PBEsol predicts that NiSi (space group Pmmn) (+2.4% biaxial strain in the (100) plane, other dimensions held) has a DOS within ~0.2 eV of EF of 0.288 states/eV per atom, an average vF of 5.629 10⁵ m/s, an E_strained − E_unstrained of 17.39 meV atom⁻¹ and a mean in-plane normal stress in the tension-positive convention of 9.586 GPa.
HSE06@PBE gives Ge3Si3N8 (space group #174) a calculated energy band gap of 4.50 eV.
HSE06@PBE predicts that In3GaTeSe3 (space group #156) (under 1 GPa) has a calculated minimum direct energy gap of 0.727 eV.
PBE+D3(BJ) gives AlAsS2Se2 (space group P-4) (+2% uniaxial strain along [110], other dimensions held) a calculated minimum direct energy gap of 1.244 eV.
PBE predicts that an isolated sheet of aluminum nitride has an average two-dimensional elastic modulus E2D of 114.9 N/m.
WC predicts that a sheet of FeBr2 (on the lattice of FeCl2) has a work function φ of 4.91 eV.
PBE predicts that CrTaO2S2 (space group #65) (using the CrVO2S2 cell parameters) has a magnetization M of 0.46 Bohr magnetons per atom.
PBE predicts that the strontium platinum antimonide SrPtSb (space group #187) (under biaxial strain of +1.5% in the (0001) plane) has a V/N of 28.0 Å³ per atom.